Compound & System & Functional & Remark & Result \\
\hline
ZnO (P63mc) with As on 1.39% of the Zn sites (5.9×10²⁰ cm⁻³) & periodic array of neutral dopants, at the undoped r2SCAN lattice, site symmetry m & r2SCAN & not checked against measurements; another form is close in energy, and other methods may prefer it & (E_F − E_CBM)_SOC − (E_F − E_CBM)_noSOC for the rigid-band pristine host with the same number of electrons 0.000 eV \\
bulk ZnTe (F-43m) in which 1.56% of the zinc sites are occupied by sodium (impurity density 2.8×10²⁰ cm⁻³) & r2SCAN+rVV10-optimized lattice of the undoped material, ordered uncharged dopants & r2SCAN & not checked against measurements & spin-orbit-induced change in the band-filling energy E_v − E_F of the undoped host at equivalent rigid-band hole doping 0.095 eV \\
titanium-doped 2H-MoS2 (P63/mmc) at a doping concentration of 2.3×10²¹ cm⁻³ (12.5% of Mo sites) & bulk layered structure, superlattice of neutral dopant atoms, dopant-free r2SCAN+rVV10 cell parameters & r²SCAN on r²SCAN+rVV10 geometries & not checked against measurements & spin-orbit-induced change in the band-filling energy E_v − E_F of the undoped host at equivalent rigid-band hole doping 0.000 eV \\